Within r2SCAN+rVV10, reconstructed clean C54-TiSi2(001) after adsorption of 7.7 O per nm² (1.57 nm² surface cell) (remark: a rebuilt layer, which a real surface needn't reach) is found to have an initial mean Bader charge of surface Si later bonded to 1 added O of -0.61 e, an avg. Bader partial charge, surface Si carrying 1 added O, after modification of 0.40 e, a mean length of the intact back bonds to Si, Ti before the modification (surface Si bonded to 1 O of the added atoms) of 2.509 Å and a mean length of the intact back bonds to Si, Ti after the modification (surface Si bonded to 1 O of the added atoms) of 2.603 Å.
Within r2SCAN+rVV10, Si0.5Ge0.5(100) with the buckled-dimer p(2×2) reconstruction, originally bare, with an adsorbed H density of 3.3 atoms nm⁻² (1.23 nm² surface cell) (remark: one random arrangement of the alloy) is found to have an initial mean Bader charge of surface Ge later bonded to 1 added H of 0.00 e, an avg. Bader partial charge, surface Ge carrying 1 added H, after modification of 0.12 e, a mean length of the intact back bonds to Ge, Si before the modification (surface Ge bonded to 1 H of the added atoms) of 2.477 Å and a mean length of the intact back bonds to Ge, Si after the modification (surface Ge bonded to 1 H of the added atoms) of 2.430 Å.
Within r2SCAN+rVV10, Br-covered Ru(10-10) at a coverage of 8.7 Br atoms/nm², starting from the clean surface (0.92 nm² surface cell) (remark: r2SCAN+rVV10's magnetism here may be an artefact) is found to have an initial mean Bader charge of surface Ru later bonded to 1 added Br of -0.03 e, an avg. Bader partial charge, surface Ru carrying 1 added Br, after modification of 0.11 e, a pre-modification average Ru–Ru back-bond distance (bonds that remain unbroken) at surface Ru sites that bind 1 added Br of 2.642 Å and a mean bond distance from surface Ru carrying 1 added Br to its back-bonded Ru neighbors, intact bonds, after modification of 2.643 Å.
formerly bare c-TaN(100) after exchanging 2.6 N per nm² for O at 2 O per N (0.77 nm² surface cell) was studied in r2SCAN+rVV10 (remark: a rebuilt layer, which a real surface needn't reach; r2SCAN+rVV10's magnetism here may be an artefact; the starting surface has a lower form), where its initial mean Bader charge of surface Ta later bonded to 1 added O equals 1.90 e, its avg. Bader partial charge, surface Ta carrying 1 added O, after modification equals 2.21 e, its mean Ta–N back-bond length before modification, for back bonds that stay intact, surface Ta bonded to 1 of the added O equals 2.192 Å and its mean bond distance from surface Ta carrying 1 added O to its back-bonded N neighbors, intact bonds, after modification equals 2.066 Å.
Within r2SCAN+rVV10, HCl/Si(100) at a coverage of 5.1 HCl per nm², starting from the clean p(2×2) buckled-dimer surface (1.18 nm² surface cell) (remark: a rebuilt layer, which a real surface needn't reach) is found to have an initial mean Bader charge of surface Si later bonded to 1 added H of -0.20 e, an avg. Bader partial charge, surface Si carrying 1 added H, after modification of 0.75 e, a pre-modification average Si–Si back-bond distance (bonds that remain unbroken) at surface Si sites that bind 1 added H of 2.354 Å and a mean bond distance from surface Si carrying 1 added H to its back-bonded Si neighbors, intact bonds, after modification of 2.363 Å.
Within r2SCAN+rVV10, the initially clean SrO-terminated tetragonal SrTiO3(001) slab with 7.4 HF per square nanometre adsorbed (1.21 nm² surface cell) (remark: a rebuilt layer, which a real surface needn't reach) is found to have an initial mean Bader charge of surface O later bonded to 1 added H of -1.39 e, an avg. Bader partial charge, surface O carrying 1 added H, after modification of -1.38 e, a mean length of the intact back bonds to Sr, Ti before the modification (surface O bonded to 1 H of the added atoms) of 2.528 Å and a mean length of the intact back bonds to Sr, Ti after the modification (surface O bonded to 1 H of the added atoms) of 2.521 Å.
Within r2SCAN+rVV10, a rearranged form of hydroxylated hexagonal La2O3(0001), with OH, after replacing 7.5 OH per nm² by Br (1.20 nm² cell) (remark: a rebuilt layer, which a real surface needn't reach) is found to have an initial mean Bader charge of surface La later bonded to 1 added Br of 2.11 e, an avg. Bader partial charge, surface La carrying 1 added Br, after modification of 2.09 e, a mean La–O back-bond length before modification, for back bonds that stay intact, surface La bonded to 1 of the added Br of 2.466 Å and a mean bond distance from surface La carrying 1 added Br to its back-bonded O neighbors, intact bonds, after modification of 2.426 Å.
Within r2SCAN+rVV10, CoSi2(111) with Si–Co–Si trilayer termination and 3.6 Cl atoms nm⁻² adsorbed on the initially clean surface (1.10 nm² surface cell) is found to have an initial mean Bader charge of surface Si later bonded to 1 added Cl of 0.41 e, an avg. Bader partial charge, surface Si carrying 1 added Cl, after modification of 1.00 e, a mean Si–Co back-bond length before modification, for back bonds that stay intact, surface Si bonded to 1 of the added Cl of 2.264 Å and a mean bond distance from surface Si carrying 1 added Cl to its back-bonded Co neighbors, intact bonds, after modification of 2.353 Å.
Within r2SCAN+rVV10, rearranged bare β-Si3N4(0001) after chlorine adsorption to a coverage of 9.3 nm⁻² (1.50 nm² surface cell) (remark: a rebuilt layer, which a real surface needn't reach) is found to have an initial mean Bader charge of surface Si later bonded to 1 added Cl of 3.10 e, an avg. Bader partial charge, surface Si carrying 1 added Cl, after modification of 3.16 e, a mean Si–N back-bond length before modification, for back bonds that stay intact, surface Si bonded to 1 of the added Cl of 1.753 Å and a mean bond distance from surface Si carrying 1 added Cl to its back-bonded N neighbors, intact bonds, after modification of 1.740 Å.
the (010) surface of NiSi (indexed in Pnma with b as the shortest axis), initially clean, following adsorption of 21.3 fluorine atoms per nm² (1.13 nm² surface cell) was studied in r2SCAN+rVV10 (remark: a rebuilt layer, which a real surface needn't reach; the starting surface has a lower form), where its initial mean Bader charge of surface Ni later bonded to 1 added F equals -0.53 e, its avg. Bader partial charge, surface Ni carrying 1 added F, after modification equals -0.09 e, its mean Ni–Si back-bond length before modification, for back bonds that stay intact, surface Ni bonded to 1 of the added F equals 2.219 Å and its mean bond distance from surface Ni carrying 1 added F to its back-bonded Si neighbors, intact bonds, after modification equals 2.247 Å.
Within r2SCAN+rVV10, initially bare NbN (100) (7.7 nm⁻² N → O) (0.78 nm² surface cell) (remark: a rebuilt layer, which a real surface needn't reach) is found to have an average Bader charge before modification on lifted surface Nb bonded to 3 added O of 1.81 e and a Bader charge after modification (mean), lifted surface Nb bonded to 3 added O of 1.88 e.
Within r2SCAN+rVV10, initially clean Cu2O(111) with 7.3 adsorbed HBr molecules per nm² (1.24 nm² surface cell) (remark: a rebuilt layer, which a real surface needn't reach) is found to have an average Bader charge before modification on lifted surface O bonded to 2 added H of -1.08 e, a Bader charge after modification (mean), lifted surface O bonded to 2 added H of -1.18 e, an average length on the unmodified surface of the back bonds to Cu that stay intact, for surface O later lifted and bonded to 2 added H of 1.802 Å and a mean d(O–Cu) of intact back bonds after modification (lifted surface O bearing 2 added H) of 2.127 Å.
initially clean rutile SnO2(110) with 4.7 adsorbed HF molecules per nm² (1.29 nm² surface cell) was studied in r2SCAN+rVV10 (remark: sensitive to the slab's thickness), where its initial mean Bader charge of surface Sn later bonded to 1 added F equals 2.53 e, its avg. Bader partial charge, surface Sn carrying 1 added F, after modification equals 2.64 e, its mean Sn–O back-bond length before modification, for back bonds that stay intact, surface Sn bonded to 1 of the added F equals 2.035 Å and its mean bond distance from surface Sn carrying 1 added F to its back-bonded O neighbors, intact bonds, after modification equals 2.077 Å.
Within r2SCAN+rVV10, I-covered W(110) at a coverage of 3.5 I atoms/nm², starting from the clean surface (0.85 nm² surface cell) is found to have an initial mean Bader charge of surface W later bonded to 1 added I of -0.07 e, an avg. Bader partial charge, surface W carrying 1 added I, after modification of 0.07 e, a pre-modification average W–W back-bond distance (bonds that remain unbroken) at surface W sites that bind 1 added I of 2.717 Å and a mean bond distance from surface W carrying 1 added I to its back-bonded W neighbors, intact bonds, after modification of 2.726 Å.
Within r2SCAN+rVV10, initially bare monoclinic WO3(001), after adsorbing 2.8 HBr per nm² (1.08 nm² cell) is found to have an initial mean Bader charge of surface O later bonded to 1 added H of -0.80 e and an avg. Bader partial charge, surface O carrying 1 added H, after modification of -1.08 e.
initially bare Nb(110), after adsorbing 13.0 H per nm² (0.92 nm² cell) was studied in r2SCAN+rVV10, where its initial mean Bader charge of surface Nb later bonded to 3 added H equals -0.10 e, its avg. Bader partial charge, surface Nb carrying 3 added H, after modification equals 0.54 e, its pre-modification average Nb–Nb back-bond distance (bonds that remain unbroken) at surface Nb sites that bind 3 added H equals 2.827 Å and its mean bond distance from surface Nb carrying 3 added H to its back-bonded Nb neighbors, intact bonds, after modification equals 2.854 Å.
Within r2SCAN+rVV10, HBr-adsorbed a-InGaZnO4 (12.0 HBr/nm², initially bare surface) (1.16 nm² surface cell) (remark: a rebuilt layer, which a real surface needn't reach; one patch of a glass that a learned potential made) is found to have an initial mean Bader charge of surface O later bonded to 1 added H of -1.27 e, an avg. Bader partial charge, surface O carrying 1 added H, after modification of -1.28 e, a mean length of the intact back bonds to Ga, In, Zn before the modification (surface O bonded to 1 H of the added atoms) of 1.918 Å and a mean length of the intact back bonds to Ga, In, Zn after the modification (surface O bonded to 1 H of the added atoms) of 1.914 Å.
Within r2SCAN+rVV10, initially bare Au(111), after adsorbing 6.9 Cl per nm² (0.87 nm² cell) (remark: a rebuilt layer, which a real surface needn't reach) is found to have an initial mean Bader charge of surface Au later bonded to 1 added Cl of -0.03 e, an avg. Bader partial charge, surface Au carrying 1 added Cl, after modification of 0.15 e, a pre-modification average Au–Au back-bond distance (bonds that remain unbroken) at surface Au sites that bind 1 added Cl of 2.907 Å and a mean bond distance from surface Au carrying 1 added Cl to its back-bonded Au neighbors, intact bonds, after modification of 2.886 Å.
initially bare Ge(100), with buckled dimers (p(2×2)), after adsorbing 12.5 I per nm² (1.28 nm² cell) was studied in r2SCAN+rVV10 (remark: a lower structure may exist; a rebuilt layer, which a real surface needn't reach), where its initial mean Bader charge of surface Ge later bonded to 1 added I equals -0.04 e, its avg. Bader partial charge, surface Ge carrying 1 added I, after modification equals 0.19 e, its pre-modification average Ge–Ge back-bond distance (bonds that remain unbroken) at surface Ge sites that bind 1 added I equals 2.501 Å and its mean bond distance from surface Ge carrying 1 added I to its back-bonded Ge neighbors, intact bonds, after modification equals 2.486 Å.
Within r2SCAN+rVV10, F/H-terminated GaN(10-10) (F on every top Ga, H on every top N) in which 4.1 N nm⁻² have each been exchanged for 3 F (0.99 nm² surface cell) is found to have an average Bader charge before modification on lifted surface Ga bonded to 2 added F of 1.80 e, a Bader charge after modification (mean), lifted surface Ga bonded to 2 added F of 2.06 e, an average length on the unmodified surface of the back bonds to N that stay intact, for surface Ga later lifted and bonded to 2 added F of 1.939 Å and a mean d(Ga–N) of intact back bonds after modification (lifted surface Ga bearing 2 added F) of 1.968 Å.
Within r2SCAN+rVV10, initially bare α-Al2O3(1-102), after adsorbing 4.1 HF per nm² (1.22 nm² cell) is found to have an initial mean Bader charge of surface Al later bonded to 1 added F of 2.58 e, an avg. Bader partial charge, surface Al carrying 1 added F, after modification of 2.61 e, a mean Al–O back-bond length before modification, for back bonds that stay intact, surface Al bonded to 1 of the added F of 1.869 Å and a mean bond distance from surface Al carrying 1 added F to its back-bonded O neighbors, intact bonds, after modification of 1.965 Å.
the In0.5Ga0.5As(110) surface carrying 12.3 adsorbed chlorine atoms per nm², with no adsorbates beforehand (1.46 nm² surface cell) was studied in r2SCAN+rVV10 (remark: a rebuilt layer, which a real surface needn't reach; the alloy is an ordered stand-in), where its initial mean Bader charge of surface In later bonded to 1 added Cl equals 0.79 e, its avg. Bader partial charge, surface In carrying 1 added Cl, after modification equals 1.01 e, its mean In–As back-bond length before modification, for back bonds that stay intact, surface In bonded to 1 of the added Cl equals 2.637 Å and its mean bond distance from surface In carrying 1 added Cl to its back-bonded As neighbors, intact bonds, after modification equals 2.689 Å.
Within r2SCAN+rVV10, initially bare Al(100), after adsorbing 3.1 I per nm² (1.27 nm² cell) (remark: a rebuilt layer, which a real surface needn't reach) is found to have an average Bader charge before modification on lifted surface Al bonded to 1 added I of 0.00 e, a mean interatomic distance r(Al–Al) in the intact back bonds before the surface is modified, for a lifted surface Al that goes on to bind 1 added I of 2.821 Å and a ⟨d_Al–Al⟩ of intact back bonds on the modified surface (lifted surface Al bearing 1 added I) of 2.656 Å.
diamond(100)-(2×1), with one H on each dimer atom, after adsorbing 2.0 HCl per nm² (1.01 nm² cell) was studied in r2SCAN+rVV10 (remark: a rebuilt layer, which a real surface needn't reach), where its initial mean Bader charge of surface C later bonded to 1 added Cl equals 0.01 e, its avg. Bader partial charge, surface C carrying 1 added Cl, after modification equals 0.09 e, its pre-modification average C–C back-bond distance (bonds that remain unbroken) at surface C sites that bind 1 added Cl equals 1.566 Å and its mean bond distance from surface C carrying 1 added Cl to its back-bonded C neighbors, intact bonds, after modification equals 1.573 Å.
Within r2SCAN+rVV10, O-covered Ag(111) at a coverage of 20.8 O atoms/nm², starting from the clean surface (0.86 nm² surface cell) (remark: a rebuilt layer, which a real surface needn't reach; the slab may be too thin) is found to have an average Bader charge before modification on lifted surface Ag bonded to 2 added O of 0.00 e, a Bader charge after modification (mean), lifted surface Ag bonded to 2 added O of 0.51 e, a mean interatomic distance r(Ag–Ag) in the intact back bonds before the surface is modified, for a lifted surface Ag that goes on to bind 2 added O of 2.881 Å and a ⟨d_Ag–Ag⟩ of intact back bonds on the modified surface (lifted surface Ag bearing 2 added O) of 3.076 Å.